First-principles data

| crystal | space group | theory | density [g/cm³] | energy above competing phases [meV/atom] | cohesive energy [eV/atom] | lab value |
|---|---|---|---|---|---|---|
| 1T-ZrS2 | P-3m1 | r2SCAN+rVV10 | 3.76 | -55 | 5.82 | density = 3.82 g/cm³ (pycnometry), cohesive energy = 5.98 eV per atom (heats of formation) |
| orthorhombic ZnSnP<sub>2</sub> | Pna2<sub>1</sub>, #33 | r2SCAN+rVV10 | 4.57 | 10 | 3.31 | ZnSnP2 (chalcopyrite, I-42d): density = 4.527 g/cm³ (X-ray) |